formula	space group	method	result
AlB2-type CaGa2	P6/mmm	DFT-r2SCAN	interband ε2 at 0.5 eV 14; interband ε2 at 0.75 eV 15; interband ε2 at 1 eV 13; interband ε2 at 1.25 eV 8.3; interband ε2 at 1.5 eV 3.8; interband ε2 at 2 eV 25
inverse weberite MnFeF5·2H2O	-	r2SCAN+U	pressure coefficient of the band gap dE_g/dP -95.2 meV/GPa; calculated band gap volume deformation potential 5.12 eV; calculated volume deformation potential of the minimum direct band gap 5.12 eV; volume scaling exponent of the magnetic moment 0.04; B 53.8 GPa
SnNi2LaN	No. 63	DFT-HSE06	calculated electronic band gap 0.00 eV
SnCu5Ge	No. 123	DFT-r2SCAN	Cu 3d contribution to N(EF) in states per eV per Cu atom 0.11; Sn 5s contribution to N(EF) in states per eV per Sn atom 0.071; Sn 5p contribution to N(EF) in states per eV per Sn atom 0.47; Ge 4s contribution to N(EF) in states per eV per Ge atom 0.045; Ge 4p contribution to N(EF) in states per eV per Ge atom 0.47
Ta3AlS6	No. 193	DFT-r2SCAN	elastic constant C11 240 GPa; elastic constant C12 65.4 GPa; elastic constant C13 54.4 GPa; elastic constant C33 163 GPa; elastic constant C44 63.8 GPa
SrPdZn2	R-3m	DFT-r2SCAN	width of the photon-energy range with hyperbolic dispersion 0.00 eV; mean ε2 over 800–2500 nm (interband only, no Drude term) 25
Pd3SbTe	Pmc21	DFT-r2SCAN	Fermi-level density of states 0.57 per eV per atom
ordered ZrI1.5Cl1.5	No. 189	r2SCAN with spin–orbit coupling	spin-splitting energy ΔE (VB) 3 meV; spin splitting of the conduction band 6 meV
PdNi5	No. 59	DFT-r2SCAN	ρλ product along the least favorable axis 6.67 ×10⁻¹⁶ Ω m²; transport spin polarization 31 %
YHTe	No. 187	r2SCAN with spin–orbit coupling	spin-splitting energy ΔE (VB) 0.00 meV; spin splitting of the conduction band 3 meV; k-linear conduction-band spin-splitting coefficient 0.11 eV Å
ZnMn2O4	I41/a	r2SCAN+U	elastic constant C16 -0.4 GPa
Be2CaRb2S4	No. 12	DFT-r2SCAN	occupation n_4p per Rb atom 6.0; band center ε_4p − E_VBM of occupied Rb states -10.76 eV; occupation n_3p per S atom 5.0; band center ε_3p − E_VBM of occupied S states -1.97 eV